crystal  space group  system  expt.  method  remark  result
hafnium ruthenium silicide HfRuSi₄  Amm2  at 4 GPa  -  PW91  doubtful  DOS within ~0.2 eV of EF 0.132 states/eV per atom
NaLaTa2O6  P4/mmm  -  -  PBE  -  DOS within ~0.2 eV of EF 0.272 states/eV per atom
titanium tungsten boride TiW₂B₆  R3̄m  same cell size and shape as TiMn₂B₆  -  PBEsol  -  DOS within ~0.2 eV of EF 0.374 states/eV per atom
hafnium tantalum carbide HfTa₃C₄  Pm3̄m  +2% (111) biaxial strain  -  PBEsol  -  DOS within ~0.2 eV of EF 0.293 states/eV per atom
TaVWN3  Amm2  at 3 GPa  -  vdW-DF-cx  -  DOS within ~0.2 eV of EF 0.406 states/eV per atom
rhombohedral Bi  R-3m  -  -  r2SCAN  -  DOS within ~0.2 eV of EF 0.075 states/eV per atom
ordered Ti₀.₅Hf₀.₅Se₂  P6̄m2  same cell size and shape as TiReSe₄  -  PBE+D3(BJ)  -  DOS within ~0.2 eV of EF 0.268 states/eV per atom
mercury manganese telluride HgMn₃Te₄  P3̄m1  -  -  r2SCAN+rVV10  -  DOS within ~0.2 eV of EF 0.472 states/eV per atom; near-EF spin polarization 23.72 %; maximum site-projected spin moment 4.031 μ_B
CoCuAl2  P4/mmm  -  -  revPBE  -  DOS within ~0.2 eV of EF 0.314 states/eV per atom; ⟨vF⟩ 6.563 10⁵ m/s; near-EF spin polarization 9.49 %; maximum site-projected spin moment 0.595 μ_B
barium tantalum telluride BaTaTe₃  P6₃/mmc  at 3 GPa  -  LDA  -  DOS within ~0.2 eV of EF 0.445 states/eV per atom
Ti-Ag-Cu-Al compound Ti₂AgCu₃Al₂  Pm  -4.5% (010) biaxial strain, out-of-plane dimension fixed  -  PBE  -  DOS within ~0.2 eV of EF 0.713 states/eV per atom; maximum site-projected spin moment 0.000 μ_B; energy difference ΔE with respect to the unstrained lattice 60.30 meV atom⁻¹; average in-plane stress (tensile positive) -15.79 GPa
NbFeCoSi  F-43m  -  -  LDA  -  DOS within ~0.2 eV of EF 0.395 states/eV per atom; ⟨vF⟩ 2.254 10⁵ m/s; near-EF spin polarization 59.05 %; maximum site-projected spin moment 1.118 μ_B
HfN  P63mc  -  HfN (cubic, Fm-3m): Poisson's ratio 0.25; HfN (fcc, Fm-3m): Young's modulus 530 GPa; HfN (rock salt, Fm-3m): shear modulus 174 GPa  RPBE  -  DOS within ~0.2 eV of EF 0.714 states/eV per atom; ⟨vF⟩ 4.090 10⁵ m/s; Hill shear modulus 45.21 GPa; VRH Young's modulus 125.2 GPa; ΔE relative to the B1 phase 406.3 meV atom⁻¹; Poisson's ratio (Voigt–Reuss–Hill average) 0.384
SnSiTe  P4/nmm  -  -  LDA  -  DOS within ~0.2 eV of EF 0.415 states/eV per atom
W3Ge2Si4  Fmm2  -  -  LDA  doubtful  DOS within ~0.2 eV of EF 0.126 states/eV per atom
Hf-V-Mn compound HfVMn  Imma  under uniaxial strain of +1% in the [001] direction  -  LAK  -  DOS within ~0.2 eV of EF 0.495 states/eV per atom